{"compound": "a-InGaZnO4 (low density, 4.75 g/cc)", "system": "Ga atom (bonded to 5 O; 3.87 Å from the defect) at interstitial H (charge +1; as a hydroxyl; nearest metals Zn at 2.5 Å, In at 2.6 Å, Zn at 2.6 Å, In at 2.8 Å and In at 3.0 Å)", "method": "DFT (r2SCAN)", "remark": "not checked against measurements; a learned potential made the glass; without the cell's charged background, about 0.2 eV higher per unit of positive charge; with the core hole its sign may differ", "initial-state Ga 1s core-level binding energy shift relative to the Ga average in the defect-free film [eV]": 0.07, "initial-state gallium 1s core-electron binding energy minus that of the same atom without the defect [eV]": 0.10}